We ran r2SCAN+rVV10 on α-aluminum sulfide (space group P61) and found that its density ρ is 2.33 g cm⁻³, its energy relative to competing phases is 18 meV/atom and its cohesion energy is 4.58 eV/atom. As measured, it has a density of 2.32 g/cm³ (single crystal) and a cohesive energy of 4.59 eV per atom (heats of formation). When Ti2GeO6 (space group Ibam) is calculated with DFT-r2SCAN, the density ρ is 2.83 g cm⁻³, the energy relative to competing phases is 119 meV/atom and the cohesion energy is 6.07 eV/atom. When YRhZrRuTe2 (space group R3m) is calculated with DFT-PBEsol, the density ρ is 8.33 g cm⁻³ and the energy relative to competing phases is 59 meV/atom. When NiAl6TiO12 (space group P-1) is calculated with DFT-r2SCAN, the density ρ is 4.30 g cm⁻³, the energy relative to competing phases is 37 meV/atom and the cohesion energy is 6.31 eV/atom. When Hf2ZrSe6 (space group P-3m1) is calculated with r2SCAN+D4, the density ρ is 6.59 g cm⁻³ and the energy relative to competing phases is 1 meV/atom. When GaNbSi22O48 (space group C2) is calculated with r2SCAN+rVV10, the density ρ is 2.84 g cm⁻³, the energy relative to competing phases is 36 meV/atom and the cohesion energy is 6.49 eV/atom. When TaNi2Ru (space group P4/mmm) is calculated with DFT-PBEsol, the density ρ is 13.03 g cm⁻³, the energy relative to competing phases is -3 meV/atom and the Fermi-level density of states is 0.99 per eV per atom. When Cu2MgI4 (space group P-3m1) is calculated with r2SCAN+rVV10, the density ρ is 5.28 g cm⁻³, the energy relative to competing phases is 9 meV/atom and the cohesion energy is 2.90 eV/atom.